[TASK] an O vacancy near the interface of monoclinic ZrO2(001) on amorphous SiO2, 3.5 Å into the amorphous SiO2 from interface 2, at a site bonded to 2 Si (remark: one site in one model; a nearby site is lower; a lower state of another sort isn't counted; includes a wider rearrangement of the stack; the same calculation in HSE06 missed its lab check): CTL (+2/0) relative to the m-ZrO2 VBM = 1.62 eV
[r²SCAN ΔSCF on HSE06 geometries] amorphous HfO2 on amorphous In3GaZn2O8, O atom (bonded to 1 H at 0.99 Å, 1 Zn at 2.13 Å, 1 Hf at 2.20 Å and 1 In at 2.37 Å; bonded to the added H; 0.6 Å into the amorphous In3GaZn2O8 from the interface) at an O vacancy with added H (charge +3; 1.1 Å into the amorphous In3GaZn2O8 from the interface) in a stack (remark: atoms' shifts narrowly missed their lab check; one small model of the interface; includes a wider rearrangement of the stack; atoms move off their sites; the passivant doesn't stay bonded at the defect): oxygen 1s binding energy minus its average over the interior of the amorphous In3GaZn2O8 lacking the defect = 1.95 eV
[harmonic transition-state theory on r²SCAN+rVV10//rev-vdW-DF2] elementary step NiCl2* → NiCl* + Cl* on the Cl-precovered (8.7 per nm²) Si-terminated NiSi2(111) surface, cell cross-section 1.15 nm^2 (remark: the same calculation in rev-vdW-DF2 missed its lab check on clean surfaces' barriers; the surface itself rearranges; the layer rearranges into a higher form than its reference, and a lower one may exist; the saddle has no imaginary mode on a rigid slab): log10 of the site-normalized backward rate constant in s⁻¹ at unit coverages, 300 °C = 4.0
[r²SCAN] N dangling bond bonded to three Ga in the Al2SiO5/GaN(0001) interfacial region, 1.0 Å into the GaN from interface 2, the N face, (000-1), of GaN against Al2SiO5, total charge 0, reaction: N-H + H′2 → N-H′ + HH′ (remark: one path at one site in one model; not checked against measurements): reactant-state energy measured from the neutral passivated site and a gas-phase H2 molecule at infinite separation = 0.14 eV, TS energy vs. isolated neutral passivated site + H2(g) = 2.29 eV, energy of the final state with respect to the neutral passivated site alone and a free H2 molecule = 0.14 eV
[HSE] diamond cubic Si in No. 227, S substitutional complexed with a Se substitutional, total magnetization (μB): 0 for q = +2, 1 for q = +1: (2+/+) charge transition level above the VBM = 0.78 eV, (2+/+) charge transition level below the CBM = 0.36 eV
[r²SCAN] amorphous gallium zinc oxide with an atomic Ga:Zn ratio of 5:1, O atom (bonded to 2 Ga and 1 Zn; 2.87 Å from the defect) at an O vacancy (charge 0; the missing O was bonded to 2 Ga and 1 Zn; nearest metals Ga at 1.3 Å, Zn at 1.8 Å, Ga at 2.4 Å, Ga at 2.9 Å and Zn at 3.5 Å) (remark: not checked against measurements; a learned potential made the glass; with the core hole its sign may differ): O 1s BE shift (initial state only) vs. mean O BE of the defect-free film = 0.18 eV, initial-state contribution to the O 1s binding energy shift, referenced to the same atom with no defect present = 0.29 eV
[GGA-PBEsol] 2H-WSe2, P incorporated on the Se sublattice complexed with Re incorporated on the W sublattice, 2H polytype, at the measured lattice, charge 0, Cs symmetry, local vibrational mode: the 2nd highest of 3: harmonic frequency ω = 327 cm^-1
[r²SCAN+rVV10] Mo(110)-supported Mn3 cluster, best structure from the search, no reaction with the substrate (remark: this method missed its lab check; its magnetic state differs between methods): binding energy per atom relative to isolated adatoms (positive = bound) = 0.17 eV, detachment energy of one atom to an isolated adatom = 0.33 eV, energy released per atom on forming the adsorbed cluster from free gas-phase atoms (positive if exothermic) = 3.49 eV
[HSE] near-interface O vacancy in Al2O3/Ge(001), in amorphous Al2O3, 6.0 Å from interface 1 (Al2O3 on the top Ge(001) surface), site bonded to 3 Al (remark: one site in one model; one charge is only metastable; includes a wider rearrangement of the stack; not converged with the cell's size; a lower structure may be missing; this method missed its lab check; includes rebonding): ΔQ (+2/+1) = 19.8 amu^½ Å
[transition-state theory with Eckart tunneling on r²SCAN-D4//ωB97X-D3(BJ)] gas-phase abstraction Ru(PhEt)(chd) + F → Ru(cyclo[C(CHCH3)CHCHCHCHCH])(chd) + HF, PhEt: ethylbenzene, chd: 1,3-cyclohexadiene (remark: not checked against measurements; in ωB97M-V at 300 °C it's limited by collisions, so only an upper bound; overstated, as the saddle lies below the reactants): log10 rate constant (cm3 molecule-1 s-1, 100 °C, high-P limit) = -9.3, log10 rate constant (cm3 molecule-1 s-1, 200 °C, high-P limit) = -9.2, log10 rate constant (cm3 molecule-1 s-1, 300 °C, high-P limit) = -9.2, log10 rate constant (cm3 molecule-1 s-1, 400 °C, high-P limit) = -9.2
[r²SCAN+rVV10] Gd-substituted polar orthorhombic HfO2 with Gd on 6.25% of cation sites and 1.56% of the O sites vacant to compensate it, film constrained in plane to the (001) net of the polar phase, biaxially strained by +2%, own lowest-energy orientation, alloy modeled by one Hf30Gd2O63 SQS: average QTAIM atomic charge of Gd = 2.20 e, average QTAIM atomic charge of Hf = 2.73 e, average QTAIM atomic charge of O = -1.37 e
[HSE] monoclinic HfO2, N incorporated on the O sublattice complexed with Sc incorporated on the Hf sublattice, charge -1, spin 1/2, on the O site with 4 Hf at a mean 2.20 Å, about C1 symmetry, nucleus: N with 3 Hf at 2.13 to 2.19 Å and 1 Sc at 2.53 Å, part of the defect and with the most spin (remark: this charge is never the stable one): p-projected spin magnetization within the atom's PAW sphere = 0.505 electrons
[r²SCAN+rVV10] hexafluoroacetylacetone (enol) adsorbed on hydroxylated bixbyite In2O3(111), with 3.4 bridging OH per nm², coverage 0.56 per nm², intact (remark: at best metastable, as a reacted form is lower in r2SCAN+rVV10): largest adsorption-induced change in C-F bond length = 0.023 Å
[HSE06+D3(BJ)] O dangling bond (backed by one Hf) with added H near the interface of amorphous HfO2 on monolayer WS2, distance from interface 1 into the amorphous HfO2: 2.0 Å (remark: one site in one model; shallow levels aren't counted; a lower structure may be missing): charge state stable throughout the bandgap of single-layer WS2 = 0.00 e
[PBEsol + harmonic transition-state theory on rescaled r²SCAN geometries and vibrations] Mo2C in Pbcn, B migration by the interstitial mechanism, in the fastest direction, along [001], under 1 bar each of B2H6 and H2, as if the solution stayed dilute and no compound formed (remark: not checked against measurements; one saddle of the network is mostly a move of host atoms, with an assumed prefactor): log10 P (permeability in atoms/m/s, T = 100 °C) = -10.1
[ωB97M-V//ωB97X-D3(BJ)] gaseous In(NH2)(NHtBu)2, name: amidobis(tert-butylamido)indium (remark: not checked against measurements): vertical ionisation energy (VIE) = 7.89 eV, adiabatic IP = 7.33 eV, EA (adiabatic) = 0.60 eV, anion vertical detachment energy = 1.58 eV
[HSE06 on r²SCAN geometries] CdTe in No. 216, Na on Cd's site at the Te core of the Frank partial of interstitial type, partial with b = 1/3⟨111⟩ bounding a (111) stacking fault, ξ ∥ ⟨110⟩, lowest-energy core of those found, 1 defect per 18.5 Å of line length (remark: the same calculation in r2SCAN missed its lab check in Si; includes the potential of a charged line, which depends on the cell): defect–dislocation binding energy at E_F = E_V + 0.33 eV, positive for attraction = 1.29 eV, defect–dislocation binding energy at E_F = E_V + 1.44 eV, positive for attraction = 0.57 eV
[r²SCAN molecular dynamics] hydroxylated α-Al2O3(0001), with 15.3 bridging OH per nm², then modified (OH replaced by Cl: 15.3 per nm²), recoil ejection of Al2Cl5 from the surface, kick along the outward normal to the group Al2Cl5 as a whole, which has 2 Al-Cl bonds to the surface and whose Al lies 1.71 Å below the highest atom, 1.37 nm² cell at 0 K, one trajectory after a recoil of 3.395 eV: polar emission angle of Al3Cl9 on clearing the surface = 49 degrees, lateral KE of the ejected Al3Cl9 as it comes clear = 0.42 eV, internal kinetic energy E_kin,int of Al3Cl9 on clearing the surface = 1.07 eV, slab kinetic energy as Al3Cl9 clears the surface = 0.63 eV, maximum substrate atom displacement at the moment of Al3Cl9 escape = 2.15 Å
[HSE06-D3//r²SCAN+rVV10] AsH3/Si0.5Ge0.5(100) adsorption system, clean p(2×2) substrate with buckled dimers, coverage 0.82 per nm², reacted: split into AsH2 (on Si) and H (on Si), 1 As-H bond opened (remark: the same calculation in r2SCAN+rVV10 missed its lab check; one random arrangement of the alloy; other products may be lower): adsorption energy with surface reaction, referenced to the gas-phase molecule (exothermic negative) = -1.99 eV
[r²SCAN+rVV10//rev-vdW-DF2] reaction HfHCp(NH)Cl* → HfH(NH)Cl* + (Cp)* on Hf/N-terminated HfN(100) (remark: this method puts whole depositions too far uphill): Δ_rE for separately adsorbed species = 0.42 eV
[r²SCAN] low-density a-InGaZnO4 model with ρ = 4.75 g·cm⁻³, nearest metal to an H on metal at an O vacancy holding one H (charge -1; with two electrons trapped on metals) (remark: such values missed their lab check; a learned potential made the glass; some sites may ionize in a larger cell; most sites are probably less stable than at charge +1): average absolute value of e²qQ/h (C_Q) for ⁶⁷Zn at 5 such sites occupied by zinc = 31.5 MHz, ⁶⁷Zn C_Q magnitude (min of 5 Zn sites) = 18.3 MHz, maximum magnitude of the ⁶⁷Zn quadrupolar coupling constant C_Q over 5 sites where that atom is Zn = 51.8 MHz, ⁶⁷Zn NQCC (C_Q) magnitude scatter (1σ, N = 5 Zn sites) = 13.3 MHz
[r²SCAN+rVV10] monoclinic (P21/c) Hf0.5Zr0.5O2 with Al on 3.12% of the cation sites and P on 3.12% of the cation sites, stress-free, one quasi-random Hf15Zr15AlPO64 cell: mean static dielectric constant at fixed strain = 18.5, lowest principal clamped static permittivity ε^S = 15.4, intermediate principal clamped static permittivity ε^S = 19.0, largest principal static relative permittivity ε^S = 21.0
[PBEsol at r²SCAN's lattice] cubic Y2O3 in Ia-3, Al on Y's site next to Hf on Y's site, charge +1, C1 symmetry, local vibrational mode: the highest of 2 found about its light atoms, mainly a stretch of O-Al (remark: its lab check passed, but had no case like this; the structure may be metastable in r2SCAN): harmonic frequency ω = 646 cm^-1
[r²SCAN] interstitial O near the interface of Al2O3 on cation-terminated In0.5Ga0.5As(001), 5.8 Å into the amorphous Al2O3 from interface 1, the upper cation-terminated (001) face of In0.5Ga0.5As against Al2O3, bonded to 2 Al + 1 O at charge 0, bonded to 3 Al at charge -2 (remark: one site in one model; shallow levels aren't counted; includes a wider rearrangement of the stack): stable charge state q for E_F anywhere in the In0.5Ga0.5As band gap = -2 e